Computed values

Calculations on CaHfNi<sub>2</sub> (P4/mmm, no. 123) with WC yield a formation energy of -0.31 eV/atom. As measured, HgF (D3_1 type, I4/mmm) at ambient pressure has a = 3.67, c = 10.9 Å. As measured, HgF (I4/mmm) at ambient pressure has a density of 8.73 g/cm³. Calculations on HgF (I4/mmm, no. 139) (at a pressure of 2 GPa) with HSE06+D3 yield a lattice constant a of 3.627 Å, a lattice constant c of 10.99 Å, a density of 10.08 g/cm³ and a change in volume of -5.763 %. With r²SCAN, we obtain for SrSn<sub>2</sub>Te<sub>3</sub> (P-3m1, no. 164) a volume of 34.5 Å³/atom. Calculations on Rh<sub>2</sub>PdAuNi<sub>4</sub>Ge<sub>4</sub> (I4mm, no. 107) with r²SCAN yield a volume of 13.4 Å³/atom. With r²SCAN, we obtain for Ga2AlBP4 (Amm2) (-4.5% uniaxial strain along [010]) a longest distance from Ga to its first shell of neighbours of 2.367 Å and a mean transverse strain of 1.041 %. With SOGGA, we obtain for Ir<sub>2</sub>Rh<sub>2</sub>Cu (Cm, no. 8) a density of states within about 0.4 eV of the Fermi level of 1.037 states/eV per atom. With GGA-PBEsol, we obtain for D022 NbNi<sub>3</sub> (+1% uniaxial deformation along [001]) (remark: without LO-TO splitting) a highest zone-center phonon frequency of 247 cm-1. Calculations on CsCl-type PdIn (+0.75% uniaxial deformation along [111]) with SOGGA yield a volume of 17.0 Å³/atom.